HSE06 on r2SCAN geometries run on Ga2O3 with an amorphous structure, O atom (bonded to 3 Ga at 1.95 to 2.06 Å), undefected host, quenched structure no. 3 (remark: such values missed their lab check; a learned potential made the glass) finished: ¹⁷O QCC (C_Q) = 3.78 MHz
ωB97X-D3(BJ) run on gaseous SiH2Cl2⁺, doublet, cation of: dichlorosilane (DCS) finished: q_Hirshfeld(Si) = 0.54 e, Hirshfeld atomic charge of each H = 0.01 e, Hirshfeld atomic charge of each Cl = 0.22 e, Si Hirshfeld spin population = 0.01, Hirshfeld spin population per H atom = 0.00, Hirshfeld spin population per Cl atom = 0.50
ωB97X-D3(BJ) run on gas-phase formation of MoO(SiH3)Cl3 and HCl from MoOCl4 and SiH4 by silylation finished: length of the reacting Mo–Cl bond in the first reactant = 2.27 Å, Mayer bond order of the reacting Mo-Cl bond in the first reactant = 1.09, Hirshfeld charge of Mo in the first reactant = 0.82 e, d(H–Si) of the reacting bond in the second reactant = 1.48 Å, Mayer bond order (MBO) of the reactive H–Si bond in the second reactant = 0.96
r2SCAN+rVV10 run on W monomer on a monolayer of Ag strained pseudomorphically to Mo(110) (remark: this method missed its lab check on metal adatoms; the clean slab's structure differs between functionals; the added element's arrangement is assumed) finished: adatom adsorption energy, E_ads = E(slab+atom) − E(slab) − E(atom) = -2.739 eV
ωB97M-V/SMD//B3LYP-D4 run on aqueous Si–N hydrolysis of the Si(OH)3-NHSi(OH)3 cluster model of SiN_x with water as the attacking species, 3 additional explicit water molecules, pure water, associative mechanism (remark: this method missed its lab check; ωB97M-V's Si-N barriers are far below those from measured etch rates) finished: ΔG‡ at 25 °C (maximum rise in G from the reactants or any prior minimum) = 74.2 kJ mol⁻¹, base-10 logarithm of the per-bond Eyring rate (s⁻¹) in neat water at 25 °C = -0.2
rev-vdW-DF2 run on SiClI2 adspecies on the Si termination of NiSi2(111) (remark: this method missed its lab check) finished: energy of formation from HCl(g), SiH4(g), HI(g) and H2(g) = -3.34 eV
r2SCAN ΔSCF on r2SCAN+rVV10 geometries run on clean RuAl(110) surface, Si atom (in C6H18N3Si; bonded to 3 N, and to Ru of the surface) of reacted SiH(NMe2)3 (split into C6H18N3Si (on Ru) and H (on Ru)), adsorbed at an areal density of 1.00/nm² (remark: not checked against measurements; other products may be lower) finished: core-level Si 2p3/2 binding-energy shift (relative to Si bonded to H and 3 N in gaseous SiH(NMe2)3, after adding the adsorbate-free surface's work function) = -0.95 eV, initial-state part of the Si 2p3/2 shift (relative to Si bonded to H and 3 N in gaseous SiH(NMe2)3, after adding the adsorbate-free surface's work function) = 1.60 eV, final-state (screening) part of the Si 2p3/2 shift (relative to Si bonded to H and 3 N in gaseous SiH(NMe2)3, after adding the adsorbate-free surface's work function) = -2.55 eV
LC-ωPBE-D3(BJ)/SMD//B3LYP-D4 with no outer waters run on aqueous conversion of [Hf(C6H5O7)(OH)3]²⁻ (distorted octahedral, singlet, ligand bound by 1 alcohol OH and 2 carboxyl O, protonated at coordinated alcohol O) to [Hf(C6H5O7)(OH)3]²⁻ (octahedral, singlet, ligand bound by 1 alcohol O and 2 carboxyl O, protonated at carboxyl O), ligand, in any protonation state: citrate (remark: not checked against measurements) finished: ΔG⦵ at 25 °C = -1.5 kJ mol⁻¹
HSE06 ΔSCF on r2SCAN+rVV10 geometries run on p(2×2) asymmetric-dimer reconstruction of clean Si(100), N atom (bonded to 2 C and Zr; one of 2 alike) of intact adsorbed Zr(NMe2)4, adsorbed at an areal density of 0.85/nm² (remark: its lab check passed, but had no case like this) finished: N 1s XPS peak position on a binding-energy scale zeroed at the adsorbate-free surface's vacuum level and calibrated with one measured line = 403.02 eV
LAK on r2SCAN geometries run on indium gallium oxide (amorphous, 1 In per 1 Ga), O atom (bonded to 1 In and 2 Ga; 2.96 Å from the defect) at interstitial H (charge -1; as H on metal; nearest metals In at 1.8 Å, Ga at 2.7 Å, In at 2.8 Å, Ga at 2.9 Å and Ga at 3.1 Å) (remark: such values missed their lab check; a learned potential made the glass; usually not the lowest form at this charge) finished: ¹⁷O QCC (C_Q) = 4.28 MHz
DFT-r2SCAN run on cubic Al1 Os1 [Pm-3m], one Cl atom captured by the Al monovacancy (remark: not checked against measurements; the lone vacancy reconstructs, with one Os atom moved from its own site to a site of Al) finished: base-10 logarithm of the number of vacancies per host atom needed to bind half of the chlorine atoms at 100 °C = -62.3, base-10 logarithm of the number of vacancies per host atom needed to bind half of the chlorine atoms at 400 °C = -34.8, base-10 logarithm of the number of vacancies per host atom needed to bind half of the chlorine atoms at 800 °C = -22.1
transition-state theory on r2SCAN+rVV10 run on bare W(110) slab, reaction CF3COOH → C2OF3* + O* + H* (in which further bonds part too), A = 1.13 nm², P = 10 Pa (remark: this method missed its lab check on sticking probabilities; other bonds change too) finished: log10 of the reverse rate constant in s⁻¹ at 250 °C = -21.0